{"compound": "Nb3Mo3CuAl", "space_group": "R3", "method": "WC", "electronic DOS in a window of about ±0.2 eV centered on the Fermi energy [states/eV per atom]": 1.104}
{"compound": "Mo2RuCu", "space_group": "Fm-3m", "method": "PET-OMat-S (machine-learned potential)", "ΔEf [eV atom⁻¹]": 0.43}